At the DFT (r2SCAN) level, Pd8Bi2Sb (palladium bismuth antimonide) in Immm shows a principal EFG component Vzz at the Bi site of -16.7 ×10²¹ V/m², a η of the EFG at Bi of 0.40, an absolute value of the nuclear quadrupole coupling constant of bismuth of 170 MHz, a highest zero-field quadrupole resonance frequency of the Bi nuclei of 28.0 MHz, a principal EFG component Vzz at the Sb site of -5.77 ×10²¹ V/m² and a η of the EFG at Sb of 0.47.

According to DFT (r2SCAN), Zr3K2OF12 in R-3m has an average QTAIM atomic volume of K of 19.7 Å^3, an average QTAIM atomic volume of Zr of 9.3 Å^3, an average QTAIM atomic volume of O of 12.8 Å^3 and an average QTAIM atomic volume of F of 13.7 Å^3.